Calculated properties

Crystal & Symmetry & System & Theory & Remark & Result \\
\hline
Mn$_4$SnTe$_2$ & #139 & - & r²SCAN+rVV10 & - & formation energy per atom -0.28 eV/atom \\
tetragonal ZrErSbO₅ & #99 & - & r²SCAN+rVV10 & 4f moments left out & net magnetic moment μ 0.00 μ_B/atom \\
KMn$_3$CuAs$_3$ & #99 & - & r²SCAN & - & largest atomic magnetic moment 3.93 μB; μ$_{0M}$ 0.00 T; abs(P(E$_F$)) 0.00 %; energy of the lowest non-ferromagnetic order relative to the ferromagnetic state -343 meV per magnetic atom \\
Mg$_2$Ti$_3$O$_8$ & #166 & (01$\bar{1}$2) face & r²SCAN & - & surface energy γ 0.73 J m⁻² \\